Mg4Zn3 in P63/m, (0001) surface, 4.6 Å film
functional: r²SCAN
remark: doubtful
work function Φ: 3.95 eV